DFT results

crystal & case & theory & remark & reverse barrier [eV] \\
\hline
near-interface N dangling bond back-bonded to two Si for Si$_{2}$N$_{2}$O on Si(001) & 0.9 Å into the amorphous Si2N2O from interface 1, total charge +1, reaction: among the atoms of N-H + H on an anion, a step that breaks Si-H, Si-Si, Si-H and N-H and forms Si-Si, Si-N and H-H & r2SCAN & one path at one site in one model; a more direct path may be much lower; an end point may not be fully relaxed; more than one step, with one saddle converged; not checked against measurements & 0.88 \\